First-principles data

## antimony cluster (n = 3) on a bare ZrN(100) substrate, minimum-energy configuration found, non-reacted with the surface
DFT (PBEsol) results
remark: the same calculation in r2SCAN+rVV10 missed its lab check; the program warned about an electronic state
energy to detach one atom as an isolated adatom: 0.12 eV

## Cu_4 on clean Ge(100)-p(2×2) with buckled dimers, minimum-energy configuration found, non-reacted with the surface
rev-vdW-DF2 results
remark: the same calculation in r2SCAN+rVV10 missed its lab check; an atom lies within the surface; may include a change of the surface itself; includes the cost of raising sunken adatoms to the surface; includes a change of depth between the clusters; a cluster reacted with the surface in this method
energy to detach one atom as an isolated adatom: -0.32 eV

## Mn_5 cluster on TiN(111) with F at 100% of the next-layer N sites, minimum-energy configuration found, non-reacted with the surface
r2SCAN+rVV10 results
remark: this method missed its lab check; a larger cell may hold a lower, longer shape; rests on an intact structure that is metastable against reacting with the surface; the program warned about an electronic state; an idealized termination
energy to detach one atom as an isolated adatom: 1.84 eV

## a 3-atom Nb cluster on bare GaN(10-10), lowest form found, unreacted with the surface
rev-vdW-DF2 results
remark: the same calculation in r2SCAN+rVV10 missed its lab check; the intact adatom is only metastable; rests on an intact structure that is metastable against reacting with the surface; the flat form isn't level
energy to detach one atom as an isolated adatom: 0.75 eV